DFT results

Within PET-OMat-S (machine-learned potential), monoclinic ordered Ga0.75Al0.25Sb0.5As0.5 in #6 is found to have a formation energy per atom of -0.23 eV atom⁻¹. monoclinic ScYAl2N4 in #10 was studied in mBJ, where its directional harmonic mean hole mass ⟨1/m_h*⟩⁻¹ equals 0.555 mₑ. Within DFT-LDA, rhombohedral ordered Mg0.8Zn0.2Se0.4Te0.6 in #160 is found to have a formation energy per atom of -0.81 eV atom⁻¹. inverse Heusler Fe2NiGa was studied in PBEsol+SOC, where its DOS near E_F (about ±0.2 eV) equals 0.540 states/eV per atom, its largest local magnetic moment (spin contribution) equals 2.603 μ_B and its highest atom-resolved orbital moment m_L in absolute value equals 0.054 μ_B.